First-principles data

r2SCAN predicts that an In atom (neighbours O at 2.07, 2.10, 2.16 and 2.17 Å; H at 1.78 Å; nearest metal Zn at 3.14 Å; 1.78 Å from the defect) at an O vacancy holding one H (charge +1; as H on metal; the missing O was bonded to 2 In, 1 Ga and 1 Zn; nearest metals In at 2.0 Å, Zn at 2.2 Å, In at 2.8 Å, Ga at 3.3 Å and Ga at 3.5 Å) in a-InGaZnO4 cooled at a rate of 270 × 10¹² K/s (remark: not checked against measurements; a learned potential made the glass; includes a lasting rearrangement of the glass; without the cell's charged background, about 0.2 eV higher per unit of positive charge; with the core hole its sign may differ) has an In 1s BE shift (initial state only) vs. mean In BE of the defect-free film of 0.12 eV and an In 1s BE shift (initial state only, same atom, defective minus pristine) of 0.08 eV.